Simulation summary

| Compound | Space group | System | Method | Remark | Result |
|---|---|---|---|---|---|
| CuAu-I ordered InGaAs2 | P-4m2 | Te on As's site next to a vacancy of Ga, In and Ga in alternate (001) planes (the real alloy is mostly random), charge -2, atom: Te with 1 Ga at 2.65 Å and 2 In at 2.80 Å, part of the defect | PBEsol ΔSCF on r2SCAN geometries | such values missed their lab check, which had only other elements; one k-point can split like atoms by about 0.3 eV | ΔEB(Te 3d) relative to Te_As (q = +1) -0.96 eV |
| 3C-SiC crystal (F-43m) with 3.0×10²¹ magnesium atoms per cubic centimeter incorporated on 6.25% of its carbon sites | - | neutral dopant in a 3m configuration, repeated periodically, cell clamped at the dopant-free r2SCAN lattice, SO coupling ignored | HSE06 on r2SCAN geometries | not checked against measurements; another form is close in energy, and other methods may prefer it; one dopant per cell can't show mixed charge states | number of free carriers per dopant atom in the host bands 0.00 |
| diamond-cubic germanium | Fd-3m, cubic | substitutional antimony dopant neighboring a substitutional silicon dopant (Sb_Ge–Si_Ge), at the measured lattice, charge +1, C3v symmetry, atom: the defect's Si, with 3 Ge and 1 Sb as neighbours | r²SCAN | - | highest single-atom vibrational wavenumber with all other atoms frozen 354 1/cm; middle principal Einstein frequency of the atom with the rest of the lattice held fixed 354 1/cm; lowest vibrational wavenumber from the single-atom partial Hessian (all other atoms frozen) 331 1/cm |
| β-silicon nitride | P6_3/m, hexagonal | scandium-for-silicon substitution (Sc_Si), charge 0, spin 1/2, about Cs symmetry, nucleus: N with 3 Si at 1.75 to 1.77 Å, 2.83 Å from the atom with the most spin, mean of 2 alike | HSE06 | - | principal component of A(¹⁴N) with the smallest absolute value 1.59 MHz; ¹⁴N principal hyperfine coupling constant (middle by magnitude) 1.60 MHz; largest-magnitude principal component of the nitrogen-14 hyperfine interaction 19.7 MHz; part of the ¹⁴N hyperfine constant a_iso due to core-electron spin polarization -5.89 MHz |
| alpha-aluminum oxide | - | yttrium-for-aluminum substitution neighboring a zinc-for-aluminum substitution (Y_Al–Zn_Al), charge 0, spin 1/2, about C1 symmetry, nucleus: O with 3 Al at 1.87 to 1.98 Å, with the most spin | HSE06 | - | p-projected spin magnetization within the atom's PAW sphere 0.569 electrons |
| a single Al adatom at a close-packed step of Pt(100) | - | - | transition-state theory on PBEsol with r2SCAN+rVV10's prefactor | the same calculation in r2SCAN+rVV10 missed its lab check on barriers | hopping rate per path along the step edge, at its foot, at 25 °C 0.41 s⁻¹; hopping rate per path along the step edge, at its foot, at 100 °C 190 s⁻¹; hopping rate per path along the step edge, at its foot, at 250 °C 200000 s⁻¹; hopping rate per path along the step edge, at its foot, at 400 °C 9.7e+06 s⁻¹ |
| tetragonal (P42/nmc) HfO2 with Be on 3.12% of the cation sites and compensating vacancies on 1.56% of the O sites | - | clamped to the polar phase's (111) plane at -2% biaxial strain, in its own lowest orientation, one quasi-random Hf31BeO63 cell | r²SCAN | the same calculation in r2SCAN+rVV10 missed its lab check; the tetragonal cell is distorted, and is tetragonal only on average | ΔE relative to the polar Pca2_1 film 0.9 meV per formula unit |
| monoclinic HfO2(-111) after fluorination to a coverage of 18.3 F/nm² | - | one impact of a neutral 50 eV Ne atom, normal incidence, aimed 0.1 Å from the highest Hf atom, on a line passing 0.54 Å from an F 1.8 Å above the top and 0.10 Å from an Hf at the top, slab at 0 K | r2SCAN molecular dynamics | one trajectory, not a mean | highest recoil energy among the slab's fluorine atoms 28.54 eV |